First-principles data

1. amorphous InGaZnO$_{4}$ quenched at 270 K/ps, O atom (bonded to 2 In and 2 Zn; 2.84 Å from the defect) at an O vacancy (charge +2; the missing O was bonded to 2 Ga and 1 Zn; nearest metals Ga at 2.1 Å, Ga at 2.7 Å, Zn at 2.7 Å, Ga at 3.4 Å and Zn at 3.9 Å): HSE06 on r2SCAN geometries (remark: such values missed their lab check; a learned potential made the glass) C_Q(¹⁷O) 2.52 MHz